Calculated properties

Q: What does r²SCAN give for interstitial Si at the 90° Shockley partial in Si [Fd-3m, No. 227] (Burgers vector 1/6⟨112⟩, line along ⟨110⟩, glide plane (111), core structure: glide set, with the double-period reconstruction, one defect per 15.4 Å of line) (remark: this method missed its lab check)?
A: The defect–dislocation interaction energy, attraction counted as positive, Fermi energy 0.07 eV above the valence band edge is 1.65 eV and the defect–dislocation interaction energy, attraction counted as positive, Fermi energy 0.59 eV above the valence band edge is 2.24 eV.

Q: What does HSE06 on r²SCAN geometries give for interstitial H at the Si core of the basal 90° Shockley partial in SiC [P63mc] (4H polytype, Burgers vector 1/3⟨1-100⟩, line along ⟨11-20⟩, glide plane (0001), core structure: glide set, with the single-period reconstruction, one defect per 12.3 Å of line) (remark: the same calculation in r2SCAN missed its lab check in Si; the clean core has a lower form, which was corrected for)?
A: The segregation energy to the dislocation for charge state +1, sign chosen so that positive means attraction is 1.42 eV and the segregation energy to the dislocation for charge state -1, sign chosen so that positive means attraction is 1.14 eV.

Task: estimate the HSE06 on r²SCAN geometries result for C on As's site at the As core of the perfect 60° dislocation in GaAs [F-43m] (Burgers vector 1/2⟨110⟩, line along ⟨110⟩, glide plane (111), core structure: glide set, with a 5/7 ring and a single period, one defect per 16.0 Å of line) (remark: the same calculation in r2SCAN missed its lab check in Si; includes the potential of a charged line, which depends on the cell).
Answer: segregation energy to the dislocation for charge state -1, sign chosen so that positive means attraction 0.58 eV

Q: What does HSE06 on r²SCAN geometries give for Fe on Ga's site at the threading edge (a-type) dislocation in GaN [P63mc, No. 186] (Burgers vector 1/3⟨11-20⟩, line along [0001], glide plane (1-100), core structure: 5/7 ring, one defect per 10.4 Å of line) (remark: the same calculation in r2SCAN missed its lab check in Si)?
A: The binding energy to the dislocation, positive if they attract, Fermi level 51% of the way up the gap, charge +1 at the core and 0 in the bulk is 1.05 eV and the segregation energy to the dislocation for charge state +1, sign chosen so that positive means attraction is 2.74 eV.

Q: What does RPBE on PBEsol geometries give for interstitial F at the ⟨100⟩ edge dislocation in Mo [Im-3m, No. 229] (⟨100⟩(011) slip system, dislocation line along ⟨011⟩, one defect every 8.9 Å along the dislocation) (remark: the same calculation in r2SCAN missed its lab check in other metals)?
A: The defect–dislocation binding energy, positive for attraction is 3.93 eV.

Task: estimate the RPBE on PBEsol geometries result for Ag on W's site at the 1/2⟨111⟩ edge dislocation in W [Im-3m, No. 229] (Burgers vector b = 1/2⟨111⟩, ξ = ⟨112⟩, glide on (110), linear defect density of 1 per 7.7 Å) (remark: the same calculation in r2SCAN missed its lab check).
Answer: defect–dislocation binding energy, positive for attraction 1.31 eV

Q: What does RPBE on PBEsol geometries give for In on Rh's site at the 1/2⟨110⟩ edge dislocation in Rh [Fm-3m, No. 225] (Burgers vector b = 1/2⟨110⟩, ξ = ⟨112⟩, glide on (111), linear defect density of 1 per 9.3 Å) (remark: the same calculation in r2SCAN missed its lab check in other metals)?
A: The defect–dislocation binding energy, positive for attraction is 0.65 eV.

Task: estimate the dielectric-dependent r²SCAN hybrid on r²SCAN geometries result for Sn on Ge's site at the 90° Shockley partial in Ge [Fd-3m, No. 227] (Burgers vector 1/6⟨112⟩, line along ⟨110⟩, glide plane (111), core structure: glide set, with the double-period reconstruction, one defect per 16.1 Å of line) (remark: the same calculation in r2SCAN missed its lab check in Si; an electronic state is unsure).
Answer: segregation energy to the dislocation for charge state 0, sign chosen so that positive means attraction 0.37 eV